With PBEsol on HSE06 geometries, we obtain for F on O's site next to Sc on Mg's site in MgO in Fm-3m (charge 0, spin 1, about Cs symmetry) (remark: the ground state is unsure; not a gapped ground state in this method) a net unpaired spin on all fluorine atoms combined of 0.14 electrons, a net unpaired spin on all magnesium atoms combined of 0.61 electrons, a net unpaired spin on all oxygen atoms combined of 0.46 electrons and a net unpaired spin on all scandium atoms combined of 0.79 electrons.